{"formula": "In3SbS6", "sg": "P21/m, no. 11", "case": "(010) surface plane, 5.8 Å thick film", "xc": "DFT (PBEsol)", "surface energy γ [J/m^2]": 0.6}
{"formula": "IrRh2In3", "case": "(010) film, about 13 Å thick ({110} on the underlying cubic axes)", "xc": "HSE06 hybrid DFT", "calculated band gap Eg [eV]": 0.0}
{"formula": "AlIn3O4", "sg": "Amm2", "xc": "DFT (PBEsol)", "mean atomic volume [Å3/atom]": 17}
{"formula": "Mg2La3In", "sg": "P4/mmm", "case": "(110) surface, 8.3 Å film", "xc": "HISS", "work function [eV]": 3.3}